Calculated properties

* FePt2Ni8 (C2/m): GGA-PBEsol volume per atom 11.4 A^3/atom
* ordered Sn0.3Ge0.4Si0.3 (Imm2): GGA-PBEsol volume per atom 25.2 A^3/atom
* Na2GaI3 (C2/c): GGA-PBEsol volume per atom 33.1 A^3/atom
* ZrTi3C2Se2 (P3m1): PET-OMat-S (machine-learned potential) volume per atom 14.3 A^3/atom